Compound & Space group & System & Method & Remark & Result \\
\hline
orpiment (arsenic trisulfide) & - & Cd_As (site 2 of 2), substituted fraction x = 1/16 & r2SCAN+D3(BJ) & - & unit-cell parameter a 4.181 Å; cell length b 9.658 Å; c-axis lattice parameter 12.35 Å; mean dopant–neighbour distance over the 3 closest atoms 2.553 Å; volume change per atom -0.464 % \\
MoPtPdNi & P4mm & - & PET-OMat-S (machine-learned potential) & - & compression modulus 209 GPa \\
TiMoTe4 & P-3m1 & - & vdW-DF3-opt1 & - & mean density of states in a window of roughly ±0.4 eV centred on EF 0.411 states/eV per atom \\
Ni7Ge2Si & I4/mmm & (100) surface, 3.6 Å film & HISS & - & theoretical electronic band gap 0.00 eV \\
CaFeGaO4 & Cmcm & neutral V_O (4-fold site), cell size N_atoms = 28 & hybrid DFT (HSE06) & - & theoretical width of the largest electronic gap close to EF 1.225 eV; theoretical HOMO-LUMO gap 0.938 eV; cell spin magnetic moment 2 Bohr magnetons; max. atomic spin moment ms 4.008 Bohr magnetons \\
Ba2CaB2S6 & C2/m & - & DFT (r2SCAN) & - & me* 0.82 m_0 \\
Ca3Mg4La & P4/mmm & (110) facet, 13.8 Å slab & MS0 & doubtful & mean density of states in a window of roughly ±0.2 eV centred on EF 0.933 states/eV per atom \\
Pb7Se5Te2 & C2/m & neutral V_Pb (site 4 of 4), 42-atom cell, chemical potentials of the pure elements & DFT (r2SCAN) & - & formation energy 2.30 eV \\
Ca4Cu3AgTe4F4 & I-42m & - & SOGGA11-X & doubtful: it includes the strain energy of another functional's geometry & energy relative to the composition-weighted average of CaCuTeF and CaAgTeF in their P4/nmm forms 10.15 meV per atom \\
tungsten digermanide (WGe2) & I4/mmm & Ni_Ge, 5.56% Ni-doped & GAM & - & mean density of states in a window of roughly ±0.4 eV centred on EF 0.363 states/eV per atom \\
Fe3Co2 & P4/mmm & (110) surface, 5.9 Å film & DFT (r2SCAN) & - & average nearest-neighbor distance ⟨dNN⟩ 2.421 Å; z_max − z_min of the slab's atomic positions 4.198 Å; shortest nearest-neighbor distance 2.388 Å \\
Mg4Sc5Al & P4/mmm & - & hybrid DFT (HSE06) & - & mean density of states in a window of roughly ±0.2 eV centred on EF 0.685 states/eV per atom \\